First-principles data

| compound | case | method | remark | result |
|---|---|---|---|---|
| thermal ALD, film: Al3Ti, starting surface: Al3Ti(110), Al-terminated, pulse sequence: TiI4, Al(C2H5)3 | doses: 10 Pa for 2 s then 100 Pa for 10 s, with 5 s purges | a mean-field microkinetic model on rev-vdW-DF2 (worse than guessing on published processes) | this model missed its lab check; saturation is unsure, as dense layers rebuild the surface; no growth of Al3Ti, with solid C favoured; that may be false, as this functional puts deposition too far uphill; the amount may depend on the film's assumed reach; the co-reactant alone keeps depositing its own metal | net growth per cycle (GPC) of Al at 400 °C 0.12 atoms/nm²; net growth per cycle (GPC) of Ti at 400 °C 0.036 atoms/nm² |
| thermal ALD of CoAl on Al/Co-terminated CoAl(110) from Co(acac)3, then Al(CH3)3 | doses: 10 Pa for 2 s then 100 Pa for 10 s, with 5 s purges, acac: acetylacetonate | a mean-field microkinetic model on optB88-vdW//rev-vdW-DF2 (worse than guessing on published processes) | this model missed its lab check; the model has no sink for the precursor's carbon, so any that stays limits growth; no growth of CoAl, with solid C favoured; that may be false, as this functional puts deposition too far uphill | net growth per cycle (GPC) of Al at 100 °C 0.00 atoms/nm²; net growth per cycle (GPC) of Co at 100 °C 0.00 atoms/nm²; net growth per cycle (GPC) of Al at 200 °C 0.00 atoms/nm²; net growth per cycle (GPC) of Co at 200 °C 0.00 atoms/nm²; net growth per cycle (GPC) of Al at 300 °C 0.00 atoms/nm²; net growth per cycle (GPC) of Co at 300 °C 0.00 atoms/nm² |